PBEsol on r2SCAN+rVV10 geometries predicts that a polar Pca2_1 ZrO2(001) slab between the Ti faces of two TiN(111) electrodes shorted together (single-domain slab with 8 cation planes, rock-salt-structured TiN strained to match it, abrupt contacts, P = 0 for cubic fluorite) (remark: the same calculation in HSE06 missed its lab check; a band edge is near the Fermi level in r2SCAN+rVV10, so carriers may spill into the film) has an electron barrier Φe at the interface with negative bound polarization charge of 0.72 eV, an electron injection barrier at the electrode to which the polarization points of 0.24 eV, a φBp at the interface where P points from the electrode into the film of 3.15 eV and an EF − EV at the interface that the polarisation points towards of 3.64 eV.
rev-vdW-DF2 predicts that CH3C(CH2)NH2 adsorbed on Rh(111) has a smallest bond length between C of the adsorbate and Rh of the surface of 2.14 Å, a smallest bond length between N of the adsorbate and Rh of the surface of 2.14 Å, a largest C-C bond length inside the adsorbate of 1.51 Å and an intramolecular C–N bond length of the adsorbed species of 1.46 Å.